Computed values

FeNi, (110)-oriented slab, ~9 Å thick ({100} of the parent cubic lattice), outermost Fe replaced by Cu by vdW-DF-cx -> calculated energy band gap 0.0 eV
Ag₃TeSe₄ (010) [Pmn2₁], 14.5 Å slab by r2SCAN+SOC -> calculated energy band gap 0.0 eV